First-principles data

[r2SCAN] SrSnO2 [C2/c, No. 15]: ΔE_f = -2.2 eV atom⁻¹
[r2SCAN+rVV10] Cd5SeS4 [R3m, No. 160]: density = 4.98 g cm⁻³, formation energy ΔE_cp relative to the most competing phases = 7 meV/atom, energy of cohesion = 2.93 eV atom⁻¹